Simulation summary

We ran r2SCAN, for the best-conducting or the mean polarisation on Sc3AgGa2 (P-3m1) (remark: above a zero of ε1 at 0.81 eV that is too damped to count) and found that its lowest plasmon excitation energy (polarization-averaged or polarized along the best-conducting direction) is 13.67 eV. When HfTaB2 (Amm2) is calculated with r2SCAN, for the best-conducting or the mean polarisation (remark: above a zero of ε1 at 2.42 eV that is too damped to count), the lowest plasmon excitation energy (polarization-averaged or polarized along the best-conducting direction) is 21.89 eV.